r2SCAN+rVV10 gives an O atom (bonded to 2 Si of the surface) of adsorbed atomic O on dimer-reconstructed Si₀.₅Ge₀.₅(100) bearing OH on Si and H on Ge in all dimers, in an alternating left-right pattern along the row (coverage 0.82 × 10¹⁴ cm⁻²) (remark: one random arrangement of the alloy; a bond of the surface opens) a shortest bond length O-Si (to the surface) of 1.63 Å, a longest bond length O-Si (to the surface) of 1.66 Å and a height above the adsorbate-free surface's top heavy atom of -1.6 Å.